Simulation summary

| crystal | system | method | remark | ΔE_ads, reactive, from the gas phase (exothermic < 0) [eV] |
|---|---|---|---|---|
| C2F4 on α-cristobalite SiO2(101) with 4.9 single silanols per nm² | coverage 0.61 per nm², reacted: C2HOF4 (with OH from the surface, on Si) | ωB97M-V//r2SCAN+rVV10 | the same calculation in r2SCAN+rVV10 missed its lab check; other products may be lower | -0.77 |
| ClF3 on the bare NiAl(110) surface | coverage 1.08 per nm², reacted: split into Cl (on Al and Ni) and 3 × F (on Al), 3 Cl-F bonds opened | vdW-DF2 | the same calculation in r2SCAN+rVV10 missed its lab check | -12.05 |
| SiCl2 adsorbed on bare Si(100), with buckled dimers (p(2×2)) | coverage 0.85 per nm², reacted: split into SiCl (on Si) and Cl (on Si), 1 Si-Cl bond opened | HSE06-D3//r2SCAN+rVV10 | the same calculation in r2SCAN+rVV10 missed its lab check; other products may be lower | -3.08 |
| SiCl4 adsorbate on a fluorinated wurtzite-type ZnO(10-10) slab, 11.9 F atoms/nm² | coverage 0.75 per nm², reacted: split into SiCl3 (on O) and Cl (on Zn), 1 Si-Cl bond opened | ωB97M-V//r2SCAN+rVV10 | not checked against measurements; the surface is metastable, as it has a lower form; other products may be lower | -1.74 |
| acetylacetone (enol) adsorbed on bare β-Si3N4(0001) | coverage 0.67 per nm², reacted: split into C5H7O2 (on N and Si) and H (on N), 1 O-H bond opened | HSE06-D3//r2SCAN+rVV10 | not checked against measurements; the surface is metastable, as it has a lower form; other products may be lower | -7.80 |
| HexSH adsorbed on bare Mo(110) | coverage 0.89 per nm², reacted: split into C6H13S (on Mo) and H (on Mo), 1 S-H bond opened | rev-vdW-DF2 | the same calculation in r2SCAN+rVV10 missed its lab check; other products may be lower | -3.68 |
| TiCl4 on bare C54-phase TiSi2(001) | coverage 0.64 per nm², reacted: split into TiCl3 (on Si and Ti) and Cl (on Ti), 1 Ti-Cl bond opened | rev-vdW-DF2 | not checked against measurements; the thin slab distorts; the surface is metastable, as it has a lower form | -4.21 |
| N2O/H:4H-SiC(0001), with each top-layer Si bonded to a single H | coverage 1.02 per nm², reacted: split into N2 (unbound) and OH (with H from the surface, on Si), 1 N-O bond opened | r2SCAN+rVV10 | not checked against measurements; other products may be lower | -4.00 |
| O3 adsorbed on bare θ-TaN(0001), ending in Ta | coverage 1.12 per nm², reacted: split into 3 × O (on Ta), 2 O-O bonds opened | vdW-DF2 | the same calculation in r2SCAN+rVV10 missed its lab check; the surface is metastable, as it has a lower form | -17.78 |
| SiCl4 on unpassivated, bare W(110) | coverage 0.88 per nm², reacted: split into SiCl (on W) and 3 × Cl (on W), 3 Si-Cl bonds opened | vdW-DF2 | the same calculation in r2SCAN+rVV10 missed its lab check; other products may be lower | -3.92 |
| HCHO on Ir(111) precovered with 0.25 ML O in fcc sites, (2×2) cell | coverage 0.98 per nm², reacted: split into CHO (on Ir and O) and H (on Ir), 1 C-H bond opened | rev-vdW-DF2 | not checked against measurements; other products may be lower | -2.17 |
| TiCl4 adsorbed on bare Ti(0001) | coverage 0.84 per nm², reacted: split into TiCl3 (on Ti) and Cl (on Ti), 1 Ti-Cl bond opened | vdW-DF2 | the same calculation in r2SCAN+rVV10 missed its lab check; other products may be lower | -4.37 |